Calculated properties

Formula	Space group	System	Method	Local magnetic moment on Nb in the most stable configuration [μB]	Relaxation volume in the lowest-energy state [Å3]	Minimum Nb-Ti distance in the ground state [angstrom]	Minimum Nb-Si distance in the ground state [angstrom]
Ti₅Si₃ (pentatitanium trisilicide)	P6₃/mcm, No. 193	Nb diffusion by exchange with a vacancy, occupying the Ti lattice site, associated with a missing Ti atom	DFT-r2SCAN	0	-2.9	2.56	2.63